[HSE06] Fr2HgF2Cl2 (I4/mmm): conduction-band effective mass = 0.49 mₑ
[PBEsol] Y2CuAgSe4 (Pm): conduction-band effective mass = 0.44 mₑ
[HSE06] NaBGeO4 (I-4, No. 82): conduction-band effective mass = 0.51 mₑ
[HSE06] YNbN2O (Pmc21) (remark: doubtful): conduction-band effective mass = 1.04 mₑ
[r²SCAN] Mg3Pb4Se7 (C2/m): conduction-band effective mass = 0.24 mₑ
[r²SCAN] ordered BaCuCrTe0.5S2.5 (Pm, No. 6) (remark: doubtful): conduction-band effective mass = 0.98 mₑ
[PBEsol+D3] LiH3S2 (C2/m, No. 12): conduction-band effective mass = 0.51 mₑ
[rVV10] LiH2N (C2/c): conduction-band effective mass = 0.52 mₑ
[r²SCAN] ordered Sn0.5Si0.5O2 (P63, No. 173): conduction-band effective mass = 0.58 mₑ
[r2SCAN+SOC] Na2Pb2S3 (C2/m): conduction-band effective mass = 0.41 mₑ
[PBEsol+D3] ordered Mg0.25Cd0.125Hg0.625S (I-42m, No. 121): conduction-band effective mass = 0.08 mₑ
[rVV10] InGa5Te3Se3 (Cm, No. 8): conduction-band effective mass = 0.11 mₑ
[r²SCAN] SnGe2Se2Te (Cmc21, No. 36): conduction-band effective mass = 0.30 mₑ
[rMS-RPBEl] CaMg2CdTeSe3 (Immm): conduction-band effective mass = 0.32 mₑ
[WC] SrMgO2 (P3121, No. 152): conduction-band effective mass = 0.37 mₑ
[PBEsol] NaLi2LaP2 (P-3m1, No. 164): conduction-band effective mass = 0.41 mₑ
[r2SCAN+D3(BJ)] SnGeS2Se2 (P1) (remark: doubtful): conduction-band effective mass = 0.39 mₑ
[LDA] Sn2GeZnO4 (Pm, No. 6): conduction-band effective mass = 0.42 mₑ
[LDA] Cu2CdSiS4 (I-42m, No. 121): conduction-band effective mass = 0.17 mₑ
[HSE06+D3(BJ)] Sb2Te2Se3 (C2/m): conduction-band effective mass = 0.10 mₑ
[rSCAN] FrLi2AgS2 (C2/m): conduction-band effective mass = 0.45 mₑ
[LDA] ordered Ba0.2Sr0.8O (C2/m, No. 12) (remark: doubtful): conduction-band effective mass = 0.51 mₑ
[MS0] K4TlInCl6 (C2/m) (remark: doubtful): conduction-band effective mass = 0.58 mₑ
[PBEsol] YInGaN3 (P21): conduction-band effective mass = 0.33 mₑ
[r²SCAN] Al2SnTe (I-42d, No. 122) (remark: doubtful): conduction-band effective mass = 0.33 mₑ
[PBEsol] MgGeN2 (P21/c, No. 14): conduction-band effective mass = 0.25 mₑ
[rSCAN] CdIn2GeN4 (I-42m, No. 121): conduction-band effective mass = 0.07 mₑ
[PBEsol] Na2InGaS4 (I-4): conduction-band effective mass = 0.27 mₑ
[PBEsol] HgN2 (C2/m, No. 12): conduction-band effective mass = 0.16 mₑ
[LDA] BeAg2SnS4 (I-4, No. 82): conduction-band effective mass = 0.15 mₑ
[BEEF-vdW] W2S3Te (C2/m), sheet, 1 layer: conduction-band effective mass = 0.45 mₑ
[HSE06] Al2S2Te (I41md, No. 109): conduction-band effective mass = 0.50 mₑ